Simulation summary

With r²SCAN, we obtain for MgSc5O8 [F-43m] a bulk modulus of 163 GPa. Calculations on LiInO2 [Pna21] with r²SCAN yield a bulk modulus of 74 GPa. With r²SCAN, we obtain for CePtSn [F-43m] a bulk modulus of 103 GPa. Calculations on CsBi [P21/c] with r2SCAN+rVV10 yield a bulk modulus of 12 GPa.